We ran HSE06 on LaAlTeSe (Pm) and found that its unit-cell parameter a is 4.369 Å, its lattice parameter b is 12.90 Å, its c is 6.128 Å, its density is 5.717 g/cm3, its average distance from each atom to its closest neighbor is 2.733 Å and its cell angle beta (conventional cell) is 110.0 °. We ran AM05 on Hf<sub>4</sub>Mo<sub>3</sub> (R-3m) (in the unit cell of Nb<sub>4</sub>Mo<sub>3</sub>) and found that its average DOS within approximately ±0.2 eV of the Fermi level is 1.255 states/eV per atom. When Ta2Ir (I4/mmm) (+1% uniaxial strain along [001]) is calculated with HSE06, the average DOS within approximately ±0.2 eV of the Fermi level is 0.759 states/eV per atom and the average v<sub>F</sub> is 4.715 10⁵ m/s. We ran HSE06 on thallium(I) hexafluoroantimonate (R-3m) (R-3m before relaxation) and found that its bulk modulus is 15 GPa. We ran PBEsol on WRu<sub>8</sub> (I4/mmm) and found that its average DOS within approximately ±0.2 eV of the Fermi level is 1.061 states/eV per atom. We ran LDA on germanium disulphide (I-42d) (remark: doubtful: it relaxed to a cell whose proportions differ from the given one's by over 8%) and found that its effective mass of electrons is 0.65 m_0. We ran PET-MAD-S 1.6 (machine-learned potential) on ordered Ge<sub>0.5</sub>Sn<sub>0.5</sub>S<sub>0.5</sub>Te<sub>0.5</sub> (P4/mmm) and found that its formation enthalpy is -0.07 eV/atom. When TiPt<sub>3</sub> (Pmmn) is calculated with WC, the calculated VBM–CBM gap is 0.00 eV. When Na3BrI2 (Imm2) is calculated with PET-OMAD-S (machine-learned potential), the bulk modulus is 12 GPa. When TaCrAl<sub>6</sub> (P4/mmm) is calculated with HSE06, the magnetic moment per atom is 0.26 μB per atom. When HgInLaS3 (Cmcm, No. 63) ([100] axis strained uniaxially by +0.5%) is calculated with HSE06, the calculated E<sub>g</sub>^dir is 1.553 eV. We ran r²SCAN on MgCd2Zn2O5 (P1) (-3% biaxial strain in the (001) plane, other dimensions held) (remark: doubtful: two programs disagree under PBEsol) and found that its elastic strain energy is 22.39 meV atom⁻¹. We ran r2SCAN+D3(BJ) on Zr2TiS3Se3 (R3) (+1% uniaxial strain along [11-20]) and found that its elastic strain energy is 0.810 meV atom⁻¹ and its uniaxial normal stress (compression negative) is 1.225 GPa. We ran MACE-MPA-0 (machine-learned potential) on Au<sub>5</sub>NiAs (P4/mmm) and found that its atomic volume is 18.3 Å³/atom. We ran r²SCAN on Ag3Cu2NiSn2 (R3m) and found that its atomic volume is 16.3 Å³/atom. When Cu2B2S3Se (Pc) is calculated with sX-LDA, the strong-absorption edge at α = 10 × 10⁴ cm⁻¹ is 3.691 eV, the R at 589 nm is 23.60 %, the 589 nm refractive index is 2.890, the Im(ñ) at 589 nm is 0.000, the 193 nm refractive index is 2.092 and the Im(ñ) at 193 nm is 1.467.